Calculated properties

| Crystal | Symmetry | System | Method | Remark | Result |
|---|---|---|---|---|---|
| Ca3ZnN2O | P4/mmm | - | vdW-DF2 | - | me* 1.10 m0 |
| HfSnS4 | C2/c | - | r²SCAN+rVV10 | without LO-TO splitting | highest phonon wavenumber at q = 0 (without LO–TO splitting) 334 cm^-1 |
| Sc2IrAg | Fm-3m | - | DFT (r2SCAN) | - | cell volume per atom 18 Å3/atom |
| Sr3AlO | Pm-3m | - | TM | - | cell volume per atom 27 Å3/atom |
| CaAgO2 | C2/m | - | DFT (r2SCAN) | - | cell volume per atom 13 Å3/atom |
| GaAlBP3 | P3m1 | +0.75% isotropic strain within the (0001) plane | evGW0@r²SCAN | - | calculated direct gap Eg,dir 2.048 eV |
| Cs2CdZrO4 | I-4 | - | r²SCAN+D3(BJ) | - | highest Gamma-point phonon wavenumber of the calculated cell 747.0 cm^-1 |
| MoTaAlC | P6_3mc | - | HISS+SOC | - | cell volume per atom 13 Å3/atom |
| EuCuCoP2 | I-4m2 | - | DFT-PBEsol | - | lowest zone-center optical phonon frequency (negative if imaginary) 130.3 cm^-1 |
| Ba4Mn4Sn3Ge | I4mm | - | DFT-PBEsol | not the ground state | density of states within about 0.4 eV of the Fermi energy 0.845 states/eV per atom; electron spin polarization in an energy window around EF -25.35 %; Voigt–Reuss–Hill shear modulus 18.80 GPa; VRH Young's modulus 47.29 GPa; elastic tensor component C11 67.57 GPa; elastic tensor component C12 19.78 GPa |
| Ti2PdNi3Al2 | P-4m2 | +1.5% shear deformation between [001] and [100] | DFT (r2SCAN) | - | calculated energy band gap 0.0 eV |
| ordered AlAs0.5Sb0.5 | P-4m2 | - | PET-OMAD-S (machine-learned potential) | - | bulk modulus 58 GPa |